Computed values

| crystal | space group | case | method | remark | result |
|---|---|---|---|---|---|
| gas-phase reaction GeCl3(OAc)⁻ → GeCl2(OAc) + Cl⁻ | - | - | ωB97M-V//ωB97X-D3(BJ) | not checked against measurements | dissociation energy at 0 K 2.02 eV |
| wurtzite beryllia | P6_3mc | B incorporated on the Be sublattice, defects of charge +1 at 1×10²⁰ cm⁻³, no scattering by free electrons or holes, mean over crystal directions | HSE06 (partly with r2SCAN force constants) + T-matrix and Boltzmann transport | the same calculation in r2SCAN missed its lab check on dopants that give free carriers; the defect's scattering is probably a little low | lattice thermal conductivity at 300 K (free paths limited by boundaries to 20 nm) 50.1 W/(m K); lattice thermal conductivity at 300 K (free paths limited by boundaries to 100 nm) 125 W/(m K); lattice thermal conductivity at 300 K (free paths limited by boundaries to 1000 nm) 220 W/(m K) |
| acetylacetone (enol) adsorbed on amorphous Si2N2O with 1.7 NH2, 3.4 OH and 3.4 NH per nm² | - | intact molecule, surface coverage 0.85 nm^-2 | HSE06-D3//r2SCAN+rVV10 | not checked against measurements; one small patch, and a learned potential made the glass; the surface is metastable, as it has a lower form | adsorption energy (negative if bound) -0.87 eV |
| formation of cyclo[CCHCHCHCHCH]* and H* from C6H6* on the (0001) surface of Ru | - | - | r2SCAN+rVV10//rev-vdW-DF2 | the same calculation in rev-vdW-DF2 missed its lab check | activation barrier from the adsorbed reactant 0.86 eV; energy of the transition state relative to the gas-phase reactant -1.97 eV |